Calculated properties

formula	symmetry	method	lead of the lowest order, collinear or not, over parallel spins [meV per magnetic atom]
Pt₆NiCoMn₈	Fmm2, orthorhombic	r²SCAN	45